hexagonal Y3IrNi2Al3(10-10) surface (space group P-62m, no. 189), 6.0 Å film
functional: BLYP
workfunction: 2.06 eV

tetragonal Ti3Cu2(1 0 1) surface (space group I4/mmm, no. 139), 12.0 Å film
functional: r2SCAN meta-GGA
workfunction: 3.60 eV